Relaxed structures from a DFT study of Co on B's site in Al7BN8 (Cm)

They can include metastable forms and reference structures, such as a clean host or a free molecule. Learned potentials proposed many of the starting structures, and made any amorphous part.

A periodic cell (Al42B5CoN48, charge -3, atomic moments summing to 3.6 μB), relaxed in r2SCAN with forces of up to 0.25 eV/Å left:
96
Lattice="9.7657 0 0.0055 4.8829 -9.1373 0.0027 -0.0177 0 -10.5579" pbc="T T T"
Al -0.01 -0.001 -10.556
Al 4.99 -6.093 -10.543
Al 9.871 -3.045 -10.542
N 3.096 -0.001 -10.503
Al 4.977 0 -10.538
Al 7.368 -7.595 -9.658
N 10.389 -7.589 -9.673
Al 12.251 -7.579 -9.679
Al 2.486 -4.602 -9.67
Al 7.368 -4.537 -9.669
Al 7.367 -1.558 -9.685
Al 2.485 -1.545 -9.661
N 5.505 -1.548 -9.676
N 5.479 -7.631 -9.626
N 10.366 -4.589 -9.635
N 5.483 -4.547 -9.638
N 10.362 -1.508 -9.622
Al 4.876 -7.583 -7.854
Al 9.865 -7.579 -7.886
N 8.02 -7.444 -7.943
Al 4.933 -4.587 -7.858
Al 9.816 -4.55 -7.855
N 3.138 -1.694 -7.946
Al 4.983 -1.558 -7.889
Al 9.759 -1.553 -7.851
N 12.736 -7.485 -7.836
N 3.022 -4.744 -7.833
N 7.905 -4.395 -7.833
N 7.853 -1.654 -7.843
N 5.362 -9.136 -7.017
N 5.531 -6.089 -6.979
N 10.581 -6.07 -7.023
B 12.215 -6.098 -7.043
Al 7.381 -6.015 -6.978
Al 2.5 -3.123 -6.981
N 5.7 -3.066 -7.028
B 7.332 -3.041 -7.049
N 10.416 -3.047 -6.979
Co 2.504 0 -6.992
N 5.497 0.001 -6.995
Al 7.384 -0.003 -6.96
N 12.746 -6.104 -5.518
N 7.866 -3.035 -5.526
Al 9.905 -6.09 -5.258
Al 5.025 -3.046 -5.261
Al 4.863 -6.091 -5.231
N 8.018 -6.065 -5.236
N 3.137 -3.071 -5.238
Al 9.747 -3.045 -5.233
Al 0.062 -0.001 -5.237
Al 4.943 0 -5.203
N 7.952 -0.002 -5.191
N 7.983 -9.136 -5.05
N 5.509 -7.607 -4.351
N 5.538 -4.576 -4.369
N 10.42 -4.558 -4.366
Al 7.395 -7.559 -4.289
N 10.418 -7.604 -4.331
Al 12.303 -7.574 -4.306
Al 2.55 -4.619 -4.329
Al 7.433 -4.516 -4.324
Al 2.511 -1.576 -4.293
Al 7.421 -1.569 -4.307
N 5.535 -1.533 -4.332
N 10.391 -1.532 -4.348
Al 4.902 -7.597 -2.583
Al 9.851 -7.586 -2.563
Al 4.93 -4.609 -2.606
Al 9.812 -4.532 -2.602
Al 4.967 -1.552 -2.565
Al 9.788 -1.537 -2.579
N 7.933 -7.488 -2.458
N 7.91 -4.815 -2.464
N 3.027 -4.325 -2.467
N 3.047 -1.653 -2.463
N 12.767 -7.825 -2.433
N 7.89 -1.315 -2.434
Al 12.309 -6.068 -1.796
Al 7.424 -3.072 -1.801
N 5.532 -9.135 -1.724
N 5.716 -6.113 -1.711
B 7.362 -6.119 -1.692
N 10.447 -6.054 -1.731
N 5.562 -3.084 -1.735
B 2.477 -3.024 -1.696
N 10.596 -3.025 -1.711
Al 2.493 -0.001 -1.695
N 5.673 0 -1.721
B 7.34 0 -1.688
N 12.764 -9.136 -0.08
N 7.881 -6.084 -0.126
N 2.997 -3.057 -0.129
Al 9.781 -6.085 -0.019
N 12.904 -6.084 -0.012
Al 4.897 -3.053 -0.022
N 8.02 -3.054 -0.016

A periodic cell (Al42B5CoN48, charge -1, atomic moments summing to 2.8 μB), relaxed in r2SCAN with forces of up to 0.13 eV/Å left:
96
Lattice="9.7657 0 0.0055 4.8829 -9.1373 0.0027 -0.0177 0 -10.5579" pbc="T T T"
Al 5.003 -6.084 -10.538
N 12.897 -6.089 -10.536
Al 9.887 -3.053 -10.533
N 8.016 -3.049 -10.538
Al 0.001 -0.001 -10.55
N 3.118 -0.001 -10.523
Al 5.001 0 -10.538
Al 7.376 -7.592 -9.682
N 10.402 -7.591 -9.67
Al 12.261 -7.586 -9.659
Al 7.378 -1.553 -9.662
Al 2.494 -1.548 -9.684
N 5.52 -1.546 -9.673
N 5.486 -7.63 -9.637
Al 2.486 -4.612 -9.638
N 10.367 -4.598 -9.625
N 5.485 -4.54 -9.628
Al 7.368 -4.527 -9.636
N 10.37 -1.507 -9.632
N 8.03 -7.434 -7.97
N 3.148 -1.704 -7.971
Al 4.884 -7.59 -7.863
Al 9.872 -7.578 -7.885
Al 4.937 -4.582 -7.85
Al 4.99 -1.559 -7.888
Al 9.768 -1.547 -7.859
N 12.741 -7.479 -7.807
N 3.025 -4.756 -7.793
Al 9.821 -4.555 -7.847
N 7.909 -4.384 -7.79
N 7.859 -1.662 -7.81
N 5.379 -9.136 -7.019
N 5.535 -6.095 -6.997
N 10.594 -6.071 -6.999
B 12.209 -6.093 -7.006
Al 7.382 -6.028 -6.996
Al 2.499 -3.111 -6.999
N 5.712 -3.066 -7.002
B 7.326 -3.047 -7.008
N 10.418 -3.042 -6.993
Co 2.515 0 -7.026
N 5.49 0.001 -6.991
Al 7.374 -0.003 -6.971
N 12.754 -6.096 -5.388
N 7.872 -3.043 -5.39
Al 4.882 -6.1 -5.278
N 8.005 -6.091 -5.252
Al 9.886 -6.09 -5.254
N 3.124 -3.046 -5.254
Al 5.004 -3.047 -5.256
Al 9.765 -3.036 -5.275
Al 0.068 0 -5.243
Al 4.904 0 -5.216
N 7.957 0 -5.218
N 3.067 0 -5.059
N 5.497 -4.598 -4.36
Al 7.378 -4.592 -4.37
Al 2.496 -4.546 -4.374
N 10.38 -4.539 -4.358
N 5.486 -7.591 -4.344
Al 7.378 -7.567 -4.299
N 10.397 -7.609 -4.334
Al 12.258 -7.633 -4.346
Al 2.495 -1.571 -4.302
N 5.514 -1.527 -4.336
Al 7.376 -1.506 -4.349
N 10.369 -1.545 -4.341
Al 4.959 -7.624 -2.568
Al 9.84 -7.592 -2.568
Al 4.96 -4.561 -2.584
Al 9.843 -4.575 -2.582
Al 4.957 -1.545 -2.57
Al 9.842 -1.513 -2.564
N 12.81 -7.742 -2.503
N 7.924 -7.453 -2.47
N 7.929 -4.678 -2.533
N 3.047 -4.461 -2.537
N 3.04 -1.687 -2.474
N 7.929 -1.397 -2.505
N 10.589 -9.136 -1.737
N 5.707 -6.084 -1.735
B 7.354 -6.079 -1.71
N 10.433 -6.08 -1.71
Al 12.272 -6.091 -1.699
B 2.471 -3.062 -1.713
N 5.551 -3.056 -1.712
N 10.59 -3.051 -1.731
Al 7.389 -3.048 -1.701
N 0.673 0.001 -1.713
Al 2.514 -0.001 -1.7
B 7.348 -0.001 -1.717
N 7.868 -6.053 -0.156
N 2.985 -3.086 -0.159
N 7.888 -0.001 -0.127
Al 9.768 -6.091 0.004
Al 4.884 -3.047 0.002

A periodic cell (Al42B5CoN48, charge +1, atomic moments summing to 0.9 μB), relaxed in r2SCAN:
96
Lattice="9.7657 0 0.0055 4.8829 -9.1373 0.0027 -0.0177 0 -10.5579" pbc="T T T"
Al 4.998 -6.083 -10.543
N 12.893 -6.097 -10.534
Al 9.879 -3.057 -10.54
N 8.01 -3.045 -10.535
N 3.119 -0.003 -10.519
Al 5.002 -0.001 -10.537
Al 7.356 -7.61 -9.704
Al 12.253 -7.589 -9.662
N 5.497 -1.551 -9.654
Al 7.371 -1.552 -9.664
Al 2.471 -1.54 -9.711
N 5.483 -7.634 -9.635
N 10.375 -7.586 -9.647
Al 2.481 -4.618 -9.649
N 10.366 -4.597 -9.626
N 5.481 -4.542 -9.63
Al 7.362 -4.524 -9.645
N 10.364 -1.506 -9.635
Al 4.907 -7.563 -7.876
Al 9.892 -7.581 -7.869
N 7.975 -7.539 -7.881
Al 4.942 -4.583 -7.857
Al 9.826 -4.558 -7.853
N 3.089 -1.617 -7.909
Al 5.003 -1.564 -7.881
Al 9.793 -1.578 -7.874
N 12.768 -7.502 -7.8
N 3.03 -4.748 -7.799
N 7.913 -4.4 -7.796
N 7.886 -1.644 -7.803
N 5.536 -6.091 -6.989
N 10.594 -6.079 -6.999
B 12.218 -6.09 -6.992
Al 7.37 -6.003 -6.966
Al 2.486 -3.139 -6.98
N 5.711 -3.061 -7.005
N 10.417 -3.051 -6.986
B 7.335 -3.048 -6.997
N 0.691 -0.003 -7.015
Co 2.564 -0.01 -7.036
N 5.476 -0.005 -6.995
Al 7.356 -0.005 -6.98
N 12.748 -6.095 -5.395
N 7.864 -3.038 -5.397
Al 4.875 -6.085 -5.27
N 3.129 -3.047 -5.259
Al 5.01 -3.049 -5.253
Al 9.758 -3.047 -5.267
Al 4.973 -9.135 -5.207
N 7.903 -9.123 -5.209
Al 9.812 -9.132 -5.227
N 12.87 -9.136 -5.248
N 8.013 -6.08 -5.248
Al 9.893 -6.082 -5.247
N 5.501 -4.593 -4.356
Al 7.38 -4.584 -4.356
Al 2.499 -4.547 -4.362
N 10.385 -4.538 -4.352
Al 7.381 -1.5 -4.351
N 5.49 -7.584 -4.346
N 10.387 -7.622 -4.342
Al 12.264 -7.633 -4.35
Al 7.365 -7.528 -4.302
Al 2.48 -1.599 -4.31
N 5.502 -1.508 -4.347
N 10.373 -1.547 -4.345
Al 4.95 -7.622 -2.563
Al 9.845 -7.597 -2.563
Al 4.956 -4.558 -2.58
Al 9.838 -4.576 -2.577
Al 4.96 -1.537 -2.567
Al 9.837 -1.514 -2.561
N 12.804 -7.744 -2.512
N 7.926 -7.473 -2.489
N 7.923 -4.688 -2.521
N 3.04 -4.449 -2.527
N 3.043 -1.661 -2.496
N 7.924 -1.394 -2.513
N 5.55 -9.136 -1.711
N 10.589 -9.135 -1.733
N 5.71 -6.087 -1.736
B 7.343 -6.079 -1.712
N 10.432 -6.083 -1.712
Al 12.27 -6.092 -1.7
B 2.461 -3.066 -1.714
N 5.549 -3.05 -1.718
Al 7.387 -3.046 -1.701
N 10.592 -3.049 -1.733
Al 2.507 0 -1.699
B 7.341 -0.001 -1.719
N 7.87 -6.066 -0.134
N 2.987 -3.077 -0.145
N 7.874 -0.001 -0.123
Al 9.77 -6.085 -0.002
Al 4.887 -3.053 -0.007
Al 0.004 -0.001 -0.001

A periodic cell (Al42B5CoN48, charge +1, atomic moments summing to 2.7 μB), relaxed in r2SCAN:
96
Lattice="9.7657 0 0.0055 4.8829 -9.1373 0.0027 -0.0177 0 -10.5579" pbc="T T T"
Al 4.997 -6.08 -10.546
N 12.893 -6.094 -10.534
Al 9.879 -3.058 -10.541
N 8.009 -3.044 -10.537
N 3.117 0 -10.525
Al 4.999 0.001 -10.54
Al 7.356 -7.6 -9.716
N 10.382 -7.587 -9.653
Al 12.258 -7.588 -9.665
Al 7.372 -1.552 -9.667
Al 2.472 -1.537 -9.718
N 5.497 -1.549 -9.655
N 5.48 -7.633 -9.642
Al 2.484 -4.614 -9.647
N 10.368 -4.596 -9.627
N 5.486 -4.542 -9.631
Al 7.367 -4.525 -9.646
N 10.362 -1.503 -9.638
Al 4.906 -7.554 -7.885
Al 9.886 -7.579 -7.878
N 7.975 -7.534 -7.929
Al 4.944 -4.58 -7.86
Al 9.828 -4.557 -7.856
N 3.089 -1.604 -7.929
Al 5.002 -1.558 -7.88
Al 9.785 -1.583 -7.881
N 12.766 -7.499 -7.8
N 3.031 -4.743 -7.796
N 7.914 -4.398 -7.793
N 7.878 -1.641 -7.801
Co 7.439 -9.136 -6.994
N 5.539 -6.089 -6.994
N 10.593 -6.079 -7.002
B 12.219 -6.087 -6.989
Al 7.376 -6.015 -6.98
Al 2.491 -3.125 -6.981
N 5.708 -3.059 -7.005
B 7.335 -3.051 -6.994
N 10.42 -3.048 -6.99
N 0.663 -0.001 -7.018
N 5.468 0.001 -6.989
Al 7.349 -0.001 -6.977
N 12.75 -6.096 -5.395
N 7.866 -3.042 -5.399
Al 4.88 -6.089 -5.273
N 8.013 -6.09 -5.254
Al 5.011 -3.051 -5.251
N 3.13 -3.047 -5.257
Al 9.762 -3.048 -5.269
Al 9.894 -6.086 -5.249
Al 0.089 0 -5.197
Al 4.916 0 -5.218
N 7.988 -0.001 -5.25
N 3.009 -0.002 -5.142
Al 12.263 -7.634 -4.35
N 5.499 -4.596 -4.357
Al 7.379 -4.59 -4.362
Al 2.497 -4.547 -4.364
N 10.382 -4.541 -4.354
Al 7.38 -1.505 -4.351
N 5.491 -7.585 -4.344
N 10.386 -7.624 -4.341
Al 7.37 -7.532 -4.286
Al 2.486 -1.606 -4.287
N 10.373 -1.552 -4.341
N 5.503 -1.512 -4.343
Al 4.952 -7.621 -2.559
Al 9.846 -7.594 -2.56
Al 4.96 -4.559 -2.579
Al 9.841 -4.577 -2.576
Al 4.962 -1.543 -2.562
Al 9.837 -1.517 -2.556
N 12.805 -7.744 -2.515
N 7.929 -7.466 -2.48
N 7.926 -4.687 -2.529
N 3.044 -4.451 -2.531
N 3.045 -1.672 -2.482
N 7.925 -1.396 -2.516
N 10.589 -9.136 -1.735
N 5.713 -6.085 -1.737
B 7.349 -6.074 -1.714
N 10.437 -6.083 -1.711
Al 12.275 -6.091 -1.701
B 2.466 -3.068 -1.714
N 5.553 -3.054 -1.713
N 10.595 -3.051 -1.732
Al 7.39 -3.049 -1.704
N 0.668 0 -1.714
Al 2.508 -0.001 -1.703
B 7.341 -0.001 -1.724
N 7.869 -6.06 -0.143
N 2.986 -3.079 -0.145
N 7.87 -0.002 -0.128
Al 9.768 -6.083 -0.003
Al 4.885 -3.054 -0.005
Al 0 0 -0.003

A periodic cell (Al42B5CoN48, charge +1, atomic moments summing to 4.4 μB), relaxed in r2SCAN with forces of up to 0.18 eV/Å left:
96
Lattice="9.7657 0 0.0055 4.8829 -9.1373 0.0027 -0.0177 0 -10.5579" pbc="T T T"
Al 4.999 -6.082 -10.541
N 12.894 -6.094 -10.535
Al 9.882 -3.057 -10.539
N 8.011 -3.045 -10.537
N 3.119 0 -10.527
Al 5 0 -10.542
Al 7.362 -7.606 -9.711
N 10.381 -7.588 -9.658
Al 12.253 -7.587 -9.667
N 5.497 -1.55 -9.661
Al 7.369 -1.552 -9.669
Al 2.478 -1.532 -9.714
N 5.486 -7.636 -9.636
Al 2.484 -4.615 -9.645
N 10.369 -4.595 -9.626
N 5.486 -4.543 -9.629
Al 7.366 -4.523 -9.642
N 10.368 -1.503 -9.634
Al 4.885 -7.561 -7.884
Al 9.907 -7.585 -7.876
N 7.991 -7.533 -7.914
Al 4.946 -4.584 -7.857
Al 9.828 -4.554 -7.854
N 3.107 -1.604 -7.917
Al 5.022 -1.552 -7.88
Al 9.767 -1.578 -7.882
N 12.754 -7.488 -7.803
N 3.033 -4.741 -7.795
N 7.915 -4.397 -7.792
N 7.87 -1.65 -7.806
N 5.537 -6.1 -6.995
N 10.588 -6.071 -6.996
B 12.211 -6.086 -6.991
Al 7.372 -6.011 -6.973
Al 2.49 -3.127 -6.977
N 5.705 -3.066 -7
B 7.328 -3.05 -6.994
N 10.42 -3.038 -6.992
N 0.624 -0.002 -7.02
Co 2.523 0.001 -7.011
N 5.495 -0.001 -6.991
Al 7.364 0 -6.976
N 12.749 -6.096 -5.397
N 7.865 -3.042 -5.4
Al 4.879 -6.093 -5.274
N 8.009 -6.093 -5.252
N 3.127 -3.045 -5.255
Al 9.761 -3.044 -5.271
Al 9.889 -6.084 -5.245
Al 5.006 -3.053 -5.249
Al 0.066 -0.001 -5.208
N 3.033 -0.001 -5.169
Al 4.936 0 -5.228
N 7.97 -0.001 -5.238
N 5.499 -4.6 -4.358
Al 7.378 -4.589 -4.36
Al 2.496 -4.547 -4.363
N 10.381 -4.538 -4.355
N 5.493 -7.593 -4.35
N 10.385 -7.619 -4.34
Al 12.258 -7.633 -4.346
Al 7.37 -7.537 -4.29
Al 2.486 -1.602 -4.293
N 5.502 -1.519 -4.343
Al 7.375 -1.505 -4.348
N 10.375 -1.545 -4.347
Al 4.956 -7.624 -2.563
Al 9.847 -7.595 -2.562
Al 4.961 -4.559 -2.58
Al 9.844 -4.579 -2.577
Al 4.964 -1.543 -2.565
Al 9.839 -1.514 -2.56
N 12.81 -7.742 -2.511
N 7.93 -7.467 -2.48
N 7.928 -4.69 -2.526
N 3.045 -4.448 -2.529
N 3.047 -1.67 -2.484
N 7.927 -1.395 -2.513
N 5.712 -6.088 -1.735
B 7.346 -6.074 -1.713
N 10.436 -6.083 -1.709
Al 12.273 -6.089 -1.701
B 2.464 -3.065 -1.715
N 5.553 -3.054 -1.713
N 10.594 -3.05 -1.732
Al 7.391 -3.049 -1.704
N 0.671 -0.001 -1.714
Al 2.509 0 -1.704
N 5.709 0 -1.738
B 7.343 0 -1.723
N 7.869 -6.06 -0.14
N 2.986 -3.078 -0.144
N 7.875 0 -0.128
Al 9.769 -6.082 -0.001
Al 4.886 -3.056 -0.005
Al 0.005 -0.001 -0.002

A periodic cell (Al105B14CoN120, atomic moments summing to 3.6 μB), relaxed in r2SCAN:
240
Lattice="9.7746 -9.1373 5.2844 -9.7746 -9.1373 -5.2844 4.8652 -9.1373 -10.5552" pbc="T T T"
N -1.763 -19.911 -13.226
N -1.763 -16.639 -13.225
Al 0.054 -22.866 -13.132
Al -4.879 -16.711 -13.147
Al 0.055 -13.683 -13.131
N 0.827 -21.342 -12.28
Co -2.358 -18.275 -12.29
N 0.593 -18.274 -12.268
N -4.241 -15.223 -12.274
Al -2.398 -15.16 -12.268
N 0.827 -15.207 -12.28
N 2.975 -21.325 -10.671
N 2.974 -15.224 -10.671
N -1.92 -12.179 -10.677
Al -4.906 -15.231 -10.557
Al -0.022 -12.182 -10.554
N 3.119 -24.364 -10.532
Al 0.115 -21.323 -10.53
Al 4.87 -21.322 -10.548
Al 0.015 -18.274 -10.501
N 3.11 -18.274 -10.531
N -1.767 -15.231 -10.533
Al 0.115 -15.226 -10.529
Al 4.869 -15.227 -10.548
N 3.119 -12.184 -10.532
Al 4.864 -9.137 -10.546
N -1.865 -18.275 -10.402
N 5.482 -25.908 -9.632
Al 2.479 -22.876 -9.64
N 5.488 -22.819 -9.63
N 0.619 -19.789 -9.619
Al 2.494 -19.773 -9.635
N 5.479 -19.821 -9.63
N 0.619 -16.76 -9.618
Al 2.494 -16.776 -9.634
N -4.294 -16.724 -9.624
Al -2.411 -16.686 -9.572
N 5.479 -16.728 -9.629
N -4.28 -13.734 -9.639
Al -2.4 -13.732 -9.641
N 0.597 -13.677 -9.632
Al 2.479 -13.673 -9.64
N 5.488 -13.73 -9.63
N 0.593 -10.684 -9.637
Al 2.468 -10.695 -9.648
N 5.482 -10.641 -9.632
Al 4.943 -22.847 -7.852
Al -4.819 -13.698 -7.861
Al 0.061 -13.719 -7.852
Al 4.943 -13.702 -7.853
Al -4.817 -10.672 -7.861
Al 4.896 -10.7 -7.863
Al 0.066 -10.647 -7.855
N 3.026 -22.964 -7.798
N 7.912 -22.667 -7.791
N 7.911 -19.912 -7.794
Al 0.066 -19.815 -7.843
Al 4.945 -19.784 -7.849
Al 9.828 -19.805 -7.847
N 3.03 -19.672 -7.791
N 3.031 -16.878 -7.791
Al 4.946 -16.765 -7.849
Al 0.066 -16.735 -7.843
Al 9.828 -16.744 -7.847
N -1.854 -16.603 -7.753
N 7.911 -16.637 -7.794
N 7.912 -13.882 -7.791
N -1.855 -13.831 -7.795
N 3.026 -13.585 -7.798
N -6.735 -10.787 -7.808
N 2.995 -10.805 -7.803
N -1.852 -10.534 -7.8
N 2.994 -7.469 -7.803
N 0.653 -21.325 -6.982
Al 2.492 -21.321 -6.976
N 5.696 -21.315 -7.009
B 7.331 -21.306 -6.998
N 10.42 -21.314 -6.983
N 0.811 -18.275 -7.008
B 2.445 -18.275 -6.991
N 5.533 -18.275 -6.986
Al 7.372 -18.275 -6.973
N 10.581 -18.275 -7.005
N -4.071 -15.227 -7.006
B -2.435 -15.228 -6.977
N 0.652 -15.225 -6.982
Al 2.492 -15.229 -6.976
N 5.696 -15.234 -7.009
B 7.331 -15.243 -6.999
N 10.42 -15.235 -6.984
Al 7.377 -12.251 -6.985
B -7.316 -12.198 -7.011
N -4.228 -12.186 -7.003
Al -2.389 -12.182 -6.984
N 0.805 -12.186 -7.011
B 2.431 -12.184 -7
N 5.534 -12.188 -6.99
N -4.065 -9.137 -7.023
B -2.432 -9.137 -7.002
N 0.658 -9.137 -6.994
Al 2.503 -9.137 -6.975
N 5.454 -9.137 -7.002
N 2.972 -18.274 -5.395
N 12.738 -18.274 -5.385
N -1.912 -15.223 -5.382
N 7.855 -15.233 -5.392
N -6.787 -12.207 -5.444
N 2.967 -12.179 -5.399
N -1.892 -9.137 -5.409
N 2.968 -6.095 -5.399
N 3.131 -21.321 -5.252
Al 5.009 -21.32 -5.251
Al 4.872 -18.274 -5.271
Al 9.883 -18.274 -5.25
Al -0.012 -15.228 -5.268
N 3.131 -15.228 -5.252
Al 5.008 -15.229 -5.251
Al 9.753 -15.23 -5.27
Al -4.886 -12.185 -5.288
N -1.751 -12.19 -5.258
Al 0.122 -12.188 -5.254
Al 4.868 -12.18 -5.273
N -6.634 -9.137 -5.259
Al -4.748 -9.137 -5.264
Al 0.002 -9.137 -5.279
Al 0.122 -6.086 -5.254
Al 0.123 -18.275 -5.249
N 8.009 -18.274 -5.249
N 8.008 -12.181 -5.249
N 3.082 -9.137 -5.227
Al 4.946 -9.137 -5.213
N 0.609 -19.823 -4.353
Al 2.491 -19.83 -4.364
N 5.493 -19.771 -4.354
Al 7.373 -19.764 -4.358
Al -2.393 -16.783 -4.357
N 5.493 -16.777 -4.354
Al 7.374 -16.785 -4.358
N 0.609 -16.726 -4.353
Al 2.491 -16.718 -4.363
N 10.367 -16.727 -4.353
Al 12.243 -16.716 -4.364
N -4.279 -13.678 -4.354
Al -2.395 -13.67 -4.358
N 0.612 -13.732 -4.354
Al 2.491 -13.735 -4.368
N 5.494 -13.677 -4.355
Al 7.374 -13.68 -4.357
Al -7.275 -10.671 -4.428
N -4.239 -10.687 -4.387
Al -2.369 -10.689 -4.38
Al 2.471 -10.635 -4.351
Al -7.275 -7.603 -4.428
N -4.239 -7.588 -4.387
Al -2.369 -7.585 -4.38
Al 2.471 -7.638 -4.351
N 0.612 -4.543 -4.354
Al 2.491 -4.539 -4.368
N 10.372 -13.735 -4.347
N 5.481 -10.687 -4.339
Al 7.363 -10.727 -4.288
N 0.594 -10.64 -4.349
N 0.594 -7.634 -4.349
Al 0.075 -16.763 -2.574
Al 9.841 -16.765 -2.571
Al 4.958 -16.738 -2.577
Al 0.075 -13.694 -2.578
Al 4.956 -13.713 -2.577
Al 9.835 -13.693 -2.568
Al -4.75 -10.697 -2.61
Al 0.062 -10.671 -2.57
Al 4.945 -10.65 -2.56
Al -4.75 -7.577 -2.61
Al 0.062 -7.604 -2.57
Al 4.945 -7.623 -2.56
Al 0.075 -4.581 -2.577
N -1.842 -16.878 -2.515
N 7.923 -16.877 -2.516
N 3.04 -16.624 -2.523
N 3.038 -13.821 -2.529
N -1.84 -13.581 -2.517
N 7.919 -13.58 -2.511
N -1.857 -10.782 -2.517
N 7.921 -10.808 -2.469
N 3.031 -10.533 -2.511
N 3.031 -7.741 -2.511
N -1.857 -7.492 -2.518
N -1.84 -4.693 -2.517
N 3.038 -4.453 -2.529
N 0.664 -18.274 -1.708
Al 2.506 -18.274 -1.707
Al -2.381 -15.23 -1.702
N 0.823 -15.225 -1.737
B 2.459 -15.214 -1.727
N 5.546 -15.225 -1.718
Al 7.386 -15.229 -1.699
N 10.58 -15.225 -1.727
B 12.206 -15.228 -1.715
B -2.422 -12.198 -1.708
N 0.658 -12.182 -1.711
Al 2.498 -12.181 -1.699
N 5.703 -12.184 -1.722
B 7.339 -12.183 -1.692
Al -2.403 -9.137 -1.699
N 0.816 -9.137 -1.73
B 2.447 -9.137 -1.711
N 5.541 -9.137 -1.705
Al 7.383 -9.137 -1.683
B -2.423 -6.076 -1.708
N 0.658 -6.093 -1.711
Al 2.498 -6.093 -1.699
Al -2.381 -3.044 -1.702
N 0.823 -3.049 -1.737
N 2.987 -15.205 -0.159
N 7.862 -12.188 -0.097
N 2.98 -9.137 -0.116
Al 0.129 -15.224 0.02
Al 4.889 -15.227 -0.003
N 8.024 -15.221 0.027
N 3.137 -12.176 0.026
Al 5.014 -12.182 0.033
Al 9.763 -12.184 0.016
Al 0.126 -9.137 0.026
Al 4.88 -9.137 0.013
N 8.02 -9.137 0.041
N 3.137 -6.099 0.026
Al 5.014 -6.092 0.032
Al 0.129 -3.05 0.02
Al 2.504 -13.667 0.913
N 5.496 -13.733 0.93
Al 7.379 -13.741 0.926
Al 2.496 -10.688 0.918
N 5.5 -10.634 0.931
Al 7.382 -10.628 0.927
Al 2.497 -7.586 0.918
N 5.5 -7.64 0.931
Al 2.504 -4.608 0.912
Al 9.85 -10.648 2.711
N 7.932 -10.534 2.769
B 7.347 -9.137 3.57
